Simulation summary

r2SCAN+rVV10 run on Cu (111), bare, reaction [C4H10N]* + Hf(NMe2)4 → NMe2* + [C4H10N]Hf(NMe2)3 (Hf(NMe2)4 = tetrakis(dimethylamido)hafnium) at a full inhibitor layer of butylamine (bound by BuNH2 → C4H10N* + ½ H2; 6.1 per nm²), less one molecule per cell,, 1.48 nm² cell (remark: an inhibitor lifts off the surface, over an unknown barrier; includes a rearrangement of the surface) finished: shorter of the two reacting Hf-N distances at the TS = 2.07 Å, longer reacting Hf-N distance at the transition state = 3.13 Å, d(N–Cu) of the reacting pair at the TS = 5.34 Å